Calculated properties

- interstitial O near the interface of amorphous HfO2 on amorphous In2O3, 1.0 Å into the amorphous In2O3 from interface 1, bonded to 1 Hf + 2 In at charge +2, bonded to 2 Hf + 2 In at charge -2, Fermi level at the VBM of amorphous In2O3, against O2 molecules: DFT-HSE06 (remark: one site in one model; the defect moves or rebonds away from this site; not converged with the cell's size; not checked against measurements) E_f (q = 0) 0.80 eV